HSE06 + spin-orbit coupling gives Zn0.625Cd0.375Se0.4375Te0.5625/ZnTe on GaSb(001) an electron barrier from the first layer into the second of 0.723 eV, a hole barrier from the first layer into the second of -0.269 eV, a theoretical first layer's gap of 1.506 eV and a theoretical second layer's gap of 1.959 eV.

r2SCAN+rVV10 predicts that HfSe3(001) with a SnO2(100) overlayer has a work of separation of 0.28 J/m², a shortest distance across of 3.15 Å and an interface dipole of 0.51 eV.

r2SCAN+rVV10 gives SrZrN2(10-14) with a Cr2AlC(0001) overlayer (remark: this method failed a lab check: work of separation) a work of separation of 2.24 J/m².

r2SCAN predicts that TiNi3 on a GaN(0001) substrate has an interface energy of 1.86 J/m².

r2SCAN+rVV10 predicts that NiGe(001) with a LaMg(100) overlayer has a work of separation of 3.04 J/m², a shortest distance across of 2.83 Å and a contact potential of -2.00 eV.

dielectric-dependent PBE0 gives a GaN channel with an amorphous La2Sr2O5 dielectric (remark: a learned potential made the glass) a theoretical insulator gap of 4.542 eV.

r2SCAN+rVV10 gives MgPSe3(0001) with a Pt3Si(11-1) overlayer (remark: this method failed a lab check: work of separation) a work of separation of 0.86 J/m².

r2SCAN+rVV10 gives LaNbO4(22-1) with a CeO2(111) overlayer a work of separation of 2.06 J/m², a shortest distance across of 1.92 Å and an interface dipole of -0.74 eV.

r2SCAN+rVV10 predicts that cubic CdSe(110) with an AuZn(110) overlayer (remark: this method failed a lab check: work of separation) has a work of separation of 0.88 J/m².

r2SCAN+rVV10 gives GaAsO4(01-12) with a tetragonal MoO2(001) overlayer a shortest distance across of 1.89 Å.

HSE06 + spin-orbit coupling gives the interface of In0.5Ga0.5As0.5Sb0.5 with GaSb grown on GaSb(001) an electron barrier from the first layer into the second of 0.488 eV, a hole barrier from the first layer into the second of -0.235 eV, a theoretical first layer's gap of 0.335 eV and a theoretical second layer's gap of 0.589 eV.

r2SCAN+rVV10 gives SrSe(100) with a V2AlC(10-10) overlayer a shortest distance across of 2.55 Å and an interface dipole of 1.55 eV.

r2SCAN with HSE06 band edges gives CuZn on Ge(110) (remark: this method failed its lab check) an electron barrier of 0.59 eV and a hole barrier of 0.06 eV.

r2SCAN+rVV10 predicts that SrCO3(001) with an AlInP2(100) [zincblende (110)] overlayer has a work of separation of 0.75 J/m², a shortest distance across of 1.83 Å and an interface dipole of 2.45 eV.

dielectric-dependent PBE0 predicts that amorphous Zn0.9Ga0.1O0.76N0.19 on GaN (remark: a learned potential made the glass) has a theoretical insulator gap of 2.243 eV.

r2SCAN with HSE06 band edges predicts that VNi2Ga on a GaAs(100) substrate (remark: this method failed its lab check) has an electron barrier of 0.53 eV and a hole barrier of 0.69 eV.

r2SCAN+rVV10 predicts that Pm-3m NiAl(110) on I-42d ZnSnSb2(110) has a shortest distance across of 2.47 Å and an interface dipole of 0.45 eV.

r2SCAN+rVV10 gives Sb2Te3(0001) with a Bi2O3(010) overlayer a work of separation of 0.27 J/m², a shortest distance across of 3.14 Å and an interface dipole of -0.13 eV.

r2SCAN+rVV10 gives CaWO4(001) with a LaSb(100) overlayer (remark: this method failed a lab check: work of separation) a work of separation of 0.62 J/m².

r2SCAN predicts that crystalline HfVN2 on amorphous ZrO2 (remark: a learned potential made the glass) has a work function of the parted electrode of 2.979 eV and a unrelaxed work of separation of 2.714 J/m².

HSE06 + spin-orbit coupling gives the interface of In0.375Ga0.625As with In0.6875Ga0.3125As0.0625P0.9375 grown on GaAs(001) an electron barrier from the first layer into the second of 0.283 eV, a hole barrier from the first layer into the second of 0.480 eV, a theoretical first layer's gap of 0.823 eV and a theoretical second layer's gap of 1.586 eV.

r2SCAN gives boron impurity on the Si site at the Si(001)/SiO2 interface, structural model including a dimer (1.69×10¹⁴ cm⁻²) (remark: includes band bending; an idealized interface; this method failed its lab check) a potential step from the dopant (rise of SiO2's bands against Si's) of 0.64 eV.

r2SCAN+rVV10 gives FePt(101) with a ZrC(100) overlayer a work of separation of 2.61 J/m², a shortest distance across of 2.03 Å and a contact potential of -0.73 eV.

r2SCAN+rVV10 gives Nb2O5(100) with an Ir(111) overlayer a shortest distance across of 2.04 Å and an interface dipole of -0.12 eV.

r2SCAN+rVV10 with HSE06 band edges predicts that I-42d MgSiAs2(101) on Ima2 Sr2In2O5(100) has a valence offset (film less substrate) of 0.31 eV and a conduction offset (film less substrate) of -0.23 eV.

r2SCAN+rVV10 gives GaSb(110) with a FeNi(100) overlayer (remark: this method failed a lab check: work of separation) a work of separation of 2.91 J/m².

r2SCAN predicts that Au3Zn on a GaP(100) substrate has an interface energy of 0.62 J/m².

r2SCAN with HSE06 band edges gives Hf5Ga3 on SiGe(110) (remark: this method failed its lab check) an electron barrier of 0.55 eV and a hole barrier of 0.49 eV.

r2SCAN+rVV10 gives CdP2(100) with a CuAl2(211) overlayer a shortest distance across of 2.32 Å and an interface dipole of 0.31 eV.

r2SCAN+rVV10 gives BaCO3(100) with a Cu3Sn(001) overlayer a shortest distance across of 2.22 Å and an interface dipole of 1.04 eV.

r2SCAN+rVV10 with HSE06 band edges gives Fm-3m ScS(100) on I-42d CaGeN2(110) (remark: this method failed a lab check: a barrier's change between two metals on one substrate) an electron barrier of 1.29 eV and a hole barrier of 2.72 eV.

HSE06 gives AlInP2(100) [zincblende (110)] grown on GaAs(110) (remark: not checked against measurements) a valence offset (film less substrate) of -0.63 eV and a conduction offset (film less substrate) of 0.22 eV. In experiments on the interface of GaAs with In0.5Al0.5P, the valence band offset is 0.62 eV (GaAs's edge is the higher) and the conduction band offset is 0.31 eV (In0.5Al0.5P's edge is the higher).